Calculated properties

Compound  Symmetry  Case  Functional  Remark  Result
Cl_O in amorphous Ga-Zn oxide (Ga:Zn = 1:1)  -  charge -1, as a chloride ion, with two electrons trapped near it, with Cl bonded to Ga at 2.29 Å, Zn at 2.38 Å, Ga at 2.69 Å  r²SCAN  a learned potential made the glass  highest harmonic wavenumber of the defect with the host atoms frozen 288 cm-1; Bader charge on that Cl atom -0.63 e
exchange equilibrium [SiO$_2$F(OH)]^2- + HF <=> [SiO$_2$F$_2$]^2- + H$_2$O in aqueous medium  -  -  r2SCAN-D4/SMD//B3LYP-D4 with 12 explicit outer waters  not checked against measurements, and ωB97M-V/SMD's mean absolute error on binding constants is 1.8 log units  decadic logarithm of K$_{eq}$ at 25 °C 4.3
In$_2$O$_3$ in the amorphous state  -  interstitial H (charge -1)  r²SCAN  not checked against measurements; a learned potential made the glass; without the cell's charged background, about 0.2 eV higher per unit of positive charge; with the core hole its sign may differ; some sites include a lasting rearrangement of the glass; most sites probably have a lower form  initial-state ΔE$_B$(O 1s) (mean for the defect's O neighbors within 4 Å, referenced to the same atoms in the defect-free cell, averaged over 16 sites) -0.08 eV; initial-state O 1s binding energy shift (averaged over O atoms within 4 Å of the defect, relative to the same atoms in the defect-free structure, minimum of 16 sites) -0.20 eV; initial-state ΔE$_B$(O 1s) (mean for the defect's O neighbors within 4 Å, referenced to the same atoms in the defect-free cell, highest of 16 sites) 0.02 eV
CH$_3$CCHCCH$_2$* on Ni/Si-terminated NiSi(111)  -  -  rev-vdW-DF2  -  q$_{ads}$ (Bader) -2.06 e; work function change upon adsorption at one adsorbate per 1.16 nm² -0.63 eV; highest adsorbate normal-mode frequency (harmonic approximation) 2982 cm-1
GaCl3 adsorbed on amorphous Al2O3 with 7.2 OH per nm²  -  coverage 0.90 per nm², intact  r2SCAN+rVV10  one small patch, and a learned potential made the glass; the surface is metastable, as it has a lower form; a bond of the surface opens  shortest bond from adsorbate Ga to surface O 1.90 angstrom; closest H···Cl hydrogen-bonding contact, surface O-H as donor 2.38 angstrom; largest change in Ga-Cl bond length on adsorption 0.075 angstrom
surface reaction cyclo[CCCHCHCH](a) → CHCHCHCC(a) on the Mo(111) facet  -  -  harmonic transition-state theory on r2SCAN+rVV10//rev-vdW-DF2  the same calculation in rev-vdW-DF2 missed its lab check on barriers  log10 of the rate constant of the forward reaction in s⁻¹ at 200 °C 4.4; log10 of the rate constant of the forward reaction in s⁻¹ at 300 °C 5.9; log10 of the rate constant of the forward reaction in s⁻¹ at 400 °C 7.1; log10 of the reverse rate constant in s⁻¹ at 300 °C 2.8
rutile GeO2  P42/mnm  N migration by the interstitial mechanism, path: the lowest for long-range travel, charge +1  PBEsol  not checked against measurements  ΔP$_{min}$, lowest principal value of the transition-state elastic dipole tensor less the orientational average of the ground-state one (P > 0 for expansion) -14.5 eV; intermediate principal value of the saddle-point elastic dipole tensor relative to the orientation-averaged ground state (positive = expansive) -3.5 eV; max. principal value of the migration dipole tensor, transition state minus orientational average of the ground state (> 0 for expansion) 16.2 eV
tetragonal (P4mm) KNbO$_3$(001) sandwiched between short-circuited Pd(001) electrodes  -  17 cation planes thick, ending in KO, fcc Pd strained to fit the film, abrupt single-domain model, at the interface that the polarization points away from  r2SCAN+rVV10  not checked against measurements  distance between the film's outermost cation plane and the first electrode plane 2.51 angstrom; intralayer buckling of the electrode's 1st layer 0.43 angstrom; areal charge density σ of the nearer electrode half from Bader analysis 1.38 e/nm²; ⟨q$_{Bader}$⟩ of the film's outermost O atoms -1.07 e; height of the film's outermost O atom relative to its last cation plane 0.31 angstrom
a-SiOCN (11 at.% H, Si$_{40}$O$_{40}$N$_{18}$C$_{10}$H$_{14}$ supercell)  -  reaction Si-O + HF → Si-F + H-O of one molecule with one Si-O bond, one site chosen for a low-lying TS, d(Si–O) = 1.63 Å, ∠Si–O–Si = 144°, 4 O on the attacked Si, 2 Si on the leaving O  rev-vdW-DF2 on r2SCAN+rVV10 geometries  not checked against measurements; the glass is a bond-switching model  ΔE(free molecule + empty glass → pre-reaction complex) -0.52 eV
Cu$_2$O(100) with 5.6 bridging OH/nm² (model of native copper oxide)  -  reaction Ru(tmm)(CO)3 → Ru(tmm)(CO)2* + CO (Ru(tmm)(CO)3 = tricarbonyl(trimethylenemethane)ruthenium) at a full inhibitor layer of acetylacetone (enol) (bound by Hacac + OH* → C5H7O2* + H2O; 2.8 per nm²), supercell area 1.43 nm², p$_{gas}$ = 10 Pa  transition-state theory on rev-vdW-DF2//r2SCAN+rVV10  not checked against measurements; a higher saddle may lie on the way; from a constrained structure, not a true saddle; the constraint may raise the top; with estimated vibrations  log10(r$_{net}$ / s⁻¹) per site at 150 °C, competing reactions neglected -37.4; log10(r$_{net}$ / s⁻¹) per site at 250 °C, competing reactions neglected -30.5; log10(r$_{net}$ / s⁻¹) per site at 350 °C, competing reactions neglected -25.8
H$_3$O⁺-mediated Ga–P bond hydrolysis in Ga(OH)$_2$(H$_2$O)–PH$_2$ (GaP cluster model) in aqueous solution  -  hydrolysis reaction, 2 additional explicit waters, etchant concentration 1 mol/L  ωB97M-V/C-PCM//B3LYP-D4  this method missed its lab check; a structure keeps a stray imaginary mode; includes the metal's uptake of water; the metal may hold too few waters  free energy of the intermediate with respect to the isolated reactants at 25 °C (bond unbroken, no new group on the metal center except water) -15.8 kJ mol⁻¹
gaseous C2F4  -  name: tetrafluoroethylene  ωB97M-V//ωB97X-D3(BJ)  the ion is at best metastable  electron affinity (adiabatic) -0.03 eV
amorphous indium-gallium oxide (2:1 In:Ga)  -  In atom (bonded to 5 O; to 6 O without the defect; 3.67 Å from the defect) at an O vacancy (charge +2; the missing O was bonded to 1 In and 2 Ga; nearest metals Ga at 2.1 Å, In at 2.4 Å, Ga at 2.6 Å, In at 3.3 Å and In at 3.3 Å)  r²SCAN  not checked against measurements; a learned potential made the glass; without the cell's charged background, about 0.2 eV higher per unit of positive charge; with the core hole its sign may differ  ΔE$_B$(In 1s, initial state) with respect to the pristine-film In average -0.09 eV; change in the atom's initial-state In 1s binding energy on introducing the defect 0.04 eV
amorphous WO$_3$ with 4.1 × 10¹⁴ OH/cm² (model of W native oxide)  -  reaction Hf(NEtMe)4 → Hf(NEtMe)3* + NEtMe* (Hf(NEtMe)4 = tetrakis(ethylmethylamido)hafnium), supercell area 1.46 nm², p$_{gas}$ = 10 Pa  transition-state theory on HSE06-D3(BJ)//r2SCAN+rVV10  r2SCAN+rVV10 missed its lab check on sticking probabilities; from a constrained structure, not a true saddle; one patch of a glass that a learned potential made; with estimated vibrations  log10 k$_{fwd}$ (k$_{fwd}$ in s⁻¹, adsorbed reactant) at 250 °C 10.4
amorphous In-Ga-Zn oxide (In:Ga:Zn = 2:1:1)  -  O atom (bonded to 1 In and 2 Ga; 3.96 Å from the defect) at interstitial H (charge -1; as H on metal; nearest metals Ga at 1.5 Å, In at 2.3 Å, In at 2.9 Å, In at 3.1 Å and In at 3.3 Å)  r²SCAN  not checked against measurements; a learned potential made the glass; usually not the lowest form at this charge; includes a lasting rearrangement of the glass; without the cell's charged background, about 0.2 eV higher per unit of positive charge; with the core hole its sign may differ  ΔE$_B$(O 1s, initial state) with respect to the pristine-film O average -0.02 eV; change in the atom's initial-state O 1s binding energy on introducing the defect -0.02 eV
diamond cubic Si  Fd-3m  interstitial Si, charge -1, spin 1/2, about C2v symmetry, nucleus: Si with 4 Si at 2.34 to 2.35 Å, 3.98 Å from the atom with the most spin, mean of 4 alike  PBEsol on HSE06 geometries  probably depends on the cell's size; sensitive to the k-mesh  net spin within the atom's Voronoi cell 0.009 electrons
the gas-phase reaction TeEt2 → TeEt + Et  -  -  a collision-limit estimate on PBE0-D3(BJ)  not checked against measurements  maximum possible log10 k∞ at 200 °C, k∞ in s⁻¹ -3.3; maximum possible log10 k∞ at 300 °C, k∞ in s⁻¹ 0.8; maximum possible log10 k∞ at 400 °C, k∞ in s⁻¹ 3.6
gas-phase reaction e + Pt(CO)$_2$(PF$_3$) → CO⁺ + Pt(CO)(PF$_3$) + 2e  -  -  PBE0-D3(BJ)//ωB97X-D3(BJ)  not checked against measurements  thermochemical threshold E$_{th}$(0 K) 15.27 eV
tetragonal (P42/nmc) Hf0.5Zr0.5O2 with Sc on 6.25% of the cation sites and compensating vacancies on 1.56% of the O sites  -  stress-free, one quasi-random Hf15Zr15Sc2O63 cell  r²SCAN  not checked against measurements  one third of the trace of the optical dielectric tensor 4.87
baddeleyite (ZrO$_2$)  -  defect pair of a H interstitial and an O monovacancy (H$_{\mathrm{i}}$–V$_{\mathrm{O}}$), charge +1, at a 3-fold site of O, C1 symmetry, local vibrational mode: the 2nd highest of 2  HSE06 at r2SCAN's lattice  the H fills the vacancy  harmonic vibrational wavenumber 1096 cm-1
clean Ru(0001) surface  -  surface Ru atom (bonded to 9 Ru, and to Cl of the adsorbate; level with the adsorbate-free surface's top heavy atom; one of 4 alike) beside intact adsorbed TaCl5, surface coverage 0.99 nm⁻²  r2SCAN+rVV10  -  minimum bond distance r$_{min}$(Ru–Ru) 2.57 angstrom; maximum Ru–Ru bond length 2.74 angstrom; interatomic distance of the Ru-Cl bond (substrate to adsorbate) 2.58 angstrom
amorphous indium-zinc oxide (1:3 In:Zn)  -  Zn atom (bonded to 4 O at 1.93 to 2.04 Å) (the higher in coupling of 2 such), quenched sample no. 4, free of defects  r2SCAN with semicore states  such values missed their lab check; a learned potential made the glass  ⁶⁷Zn quadrupolar coupling constant C_Q 23.5 MHz
polar orthorhombic (Pca21) ZrO2 with Al on 6.25% of the cation sites and compensating vacancies on 1.56% of the O sites  -  (001) film at 0% biaxial strain, one quasi-random Zr30Al2O63 cell, lowest unconstrained path found for polarization reversal in 32 formula units  HSE06 on r2SCAN+rVV10 geometries  not checked against measurements  polarization reversal barrier 18.6 meV per formula unit
c-BN  -  Co interstitial (Co$_{\mathrm{i}}$), using elemental reference phases for the atomic chemical potentials  HSE06  a lower state may be missing; a hybrid suits this metal reservoir poorly; not checked against measurements  energy of defect formation with the Fermi level at the gap centre 11.95 eV; stable charge state q at midgap E$_F$ 1 e; formation energy (charge +2, Fermi level at VBM) 8.03 eV; formation energy (charge +1, Fermi level at VBM) 9.06 eV; formation energy (charge 0, Fermi level at VBM) 12.71 eV; formation energy (charge -1, Fermi level at VBM) 16.86 eV